Simulation summary

[ωB97X-D3(BJ)] gaseous ICl2⁺, singlet, cation of: iodine dichloride: I-Cl distance (center to ligand) = 2.244 Å, Cl-I-Cl angle = 101 degrees